First-principles data

crystal  space group  case  experiment  theory  remark  result
veszelyite (Cu2Zn(PO4)(OH)3·2H2O)  -  -  -  r2SCAN  -  me* 12.00 m_e
BiLa7  No. 225  -  -  r2SCAN  -  lightness (L*) 87; CIELAB a* (+ red, − green) -4; b* 7; chroma C* 8
ZrTi5Fe6  Cmmm  -  -  r2SCAN  -  interband ε2 at 3 eV 33; interband ε2 at 5 eV 12
Ca2Mn3O12Sr2Ti  No. 6  -  -  r2SCAN+U  -  band-gap shift per unit pressure 26.3 meV/GPa; computed V(dE_g/dV) -4.93 eV; computed aV (lowest direct gap) -4.92 eV; log-log slope of magnetic moment versus volume 0.53; bulk modulus (K) 187 GPa
Cl5PbTl3  No. 76  -  -  r2SCAN + spin-orbit coupling  -  spin-splitting energy ΔE (VB) 14 meV; spin splitting ΔCB 36 meV; spin-splitting coefficient α for conduction electrons 0.25 eV Å
H4N4  No. 53  -  formation enthalpy = 114 kJ/mol, or 0.148 eV/atom (solid)  r2SCAN+rVV10  -  formation energy -0.1 eV/atom
CdHg2La  No. 225  -  -  r2SCAN  -  interband ε2 at 0.5 eV 19; interband ε2 at 0.75 eV 42; interband ε2 at 1 eV 52; interband ε2 at 1.25 eV 40; interband ε2 at 1.5 eV 18; interband ε2 at 2 eV 8.2
Cl6KPb2  No. 136  -  -  r2SCAN+rVV10  -  ratio of absorption cross-section to particle volume for a small sphere suspended in water at wavelengths of 400 to 700 nm 5.7 μm²/μm³; ratio of absorption cross-section to particle volume for a small sphere suspended in water at wavelengths of 700 to 1350 nm 3.6 μm²/μm³
Fe4Ir3Rh  No. 47  Ir-193 Moessbauer spectrometry  -  r2SCAN  -  average Mössbauer isomer shift (IS) referenced to iridium metal 0.17 mm/s
Eu4LiO12Ti3  No. 2  -  -  r2SCAN  -  electric field gradient (EFG) Vzz at lithium nuclei 0.08 ×10²¹ V/m²; quadrupole asymmetry parameter for lithium 0.56; magnitude of the Li quadrupole coupling constant 0.078 MHz; maximum lithium nuclear quadrupole resonance (NQR) frequency 0.041 MHz
Zr3RhIr2  Immm  -  -  r2SCAN  -  formation energy -1.0 eV/atom
FeNa3O6Pd2  No. 2  -  -  r2SCAN+U  -  computed direct gap Eg^dir 0.94 eV
LaFeGe2  P-1  -  -  r2SCAN  metallic, and in good metals electrons carry most of the heat  Pugh's ductility index (B/G) 1.99; longitudinal sound velocity vL 4.51 km s⁻¹; S-wave velocity VS 2.47 km s⁻¹; mean sound speed 2.76 km s⁻¹; characteristic Debye temperature Θ 301 K; κ_min 0.71 W/m-K
ClLaO4Te  No. 12  -  -  r2SCAN  -  me* along b 0.85 m_e; electron m* at 9° relative to [101] 2.4 m_e; electron m* at 14° relative to [10−1] 4.2 m_e
As2CaNi2  No. 129  -  -  r2SCAN  -  lightness (L*) 73; CIELAB a* (+ red, − green) 3; b* 18; chroma C* 19
AuMn4Ti5  No. 123  -  -  r2SCAN  -  real part ε1 of the complex permittivity for 633 nm light 6.6; imaginary relative permittivity (2nk) at 633 nm 23
Au3F12Y  No. 167  -  -  r2SCAN + spin-orbit coupling  -  spin-splitting energy ΔE (VB) 0.00 meV; spin-splitting parameter α of the valence band 0.00 eV Å; spin splitting ΔCB 0.00 meV; spin-splitting coefficient α for conduction electrons 0.00 eV Å
Ca2PaS4  No. 55  -  -  r2SCAN shifted to the HSE06 gap  -  na(589 nm) 2.32; refractive index n along [010] at λ = 589 nm 2.37; RI at 589 nm (along c) 2.35
In3Ti4V  No. 123  -  -  r2SCAN  -  In 5p orbital occupancy per atom 2.5; centre of gravity of the occupied In 5p states with respect to the Fermi energy -3.07 eV
Co2Er5Te2  No. 63  -  -  r2SCAN  -  average Er Bader charge 1.25 e; average Co Bader charge -1.63 e; average Te Bader charge -1.49 e
PrPdI  P-3m1  -  -  r2SCAN+rVV10 shifted to the HSE06 gap  -  long-wavelength limit of the optical refractive index n∞ 3.93; ε_inf 15.4; n(589 nm) 2.55; birefringence in the long-wavelength limit 1.082; optical birefringence at 589 nm 0.084; absorption threshold for vertical transitions at α = 1 μm⁻¹ 0.88 eV
Ag2Al5  No. 166  -  -  r2SCAN  -  reflectance at a wavelength of 450 nm 82 %; reflectance at a wavelength of 550 nm 78 %; reflectance at a wavelength of 633 nm 81 %; reflectance at a wavelength of 650 nm 81 %
Cs2SbTl3  No. 15  -  -  r2SCAN  -  free-carrier plasma frequency 2.13 eV; rms Fermi velocity ⟨v_F²⟩^(1/2) 4.45 ×10⁵ m/s; ρλ 55.6 ×10⁻¹⁶ Ω m²; plasma frequency along the direction where it is lowest 0.46 eV; ωp,max 3.56 eV; ρ × λ (best axis) 21.0 ×10⁻¹⁶ Ω m²
Ba2O6PtSn  No. 166  -  -  r2SCAN + spin-orbit coupling  -  spin-splitting energy ΔE (VB) 0.00 meV; spin-splitting parameter α of the valence band 0.00 eV Å; spin splitting ΔCB 0.00 meV; spin-splitting coefficient α for conduction electrons 0.00 eV Å
Rh8PdPt2  C2/m  -  -  r2SCAN  -  ratio of absorption cross-section to particle volume for a small sphere suspended in water at wavelengths of 400 to 700 nm 6.9 μm²/μm³; ratio of absorption cross-section to particle volume for a small sphere suspended in water at wavelengths of 700 to 1350 nm 1.4 μm²/μm³
Au8In  I4/mmm  -  -  r2SCAN  -  interband ε2 at 3 eV 7.7; interband ε2 at 5 eV 4.7
Ga4Ir3Y2Zn  No. 115  -  -  r2SCAN  -  elastic shear modulus 30.0 GPa; tensile modulus 83.7 GPa; transverse contraction ratio 0.40; ρ 10.2 g/cm³; bulk modulus (K) 134 GPa; elastic anisotropy (universal index) 1.3
AuIrLa6Ru2  No. 146  -  -  r2SCAN  -  NN La–Ru separation 2.80 Å; NN La–Ir separation 2.87 Å; NN La–Au separation 3.08 Å
BiCaFeLaO6  No. 7  -  -  r2SCAN+U  -  magnitude of the La quadrupole coupling constant 66.0 MHz; maximum lanthanum nuclear quadrupole resonance (NQR) frequency 14.1 MHz; electric field gradient (EFG) Vzz at bismuth nuclei -5.43 ×10²¹ V/m²; quadrupole asymmetry parameter for bismuth 0.97; magnitude of the Bi quadrupole coupling constant 55.4 MHz; maximum bismuth nuclear quadrupole resonance (NQR) frequency 8.49 MHz
GaMn2Pd9  No. 123  -  -  r2SCAN  -  magnetic moment at the Mn site 4.16 μ_B
Ni3RuGe2  Pmc21  -  -  r2SCAN  -  avg. Bader vol. (Ni) 11.1 Å^3; avg. Bader vol. (Ru) 15.0 Å^3; avg. Bader vol. (Ge) 12.6 Å^3
Pt3SnSb5  P2/m  -  -  r2SCAN  -  free-carrier plasma frequency 3.29 eV; rms Fermi velocity ⟨v_F²⟩^(1/2) 6.61 ×10⁵ m/s; ρλ 31.8 ×10⁻¹⁶ Ω m²; plasma frequency along the direction where it is lowest 2.36 eV; ωp,max 4.23 eV; ρ × λ (best axis) 19.7 ×10⁻¹⁶ Ω m²